{"compound": "TiTaRe3", "space_group": "Fmm2, no. 42", "method": "MACE-MPA-0 (machine-learned potential)", "remark": "without LO-TO splitting", "highest Γ-point phonon frequency [1/cm]": 256}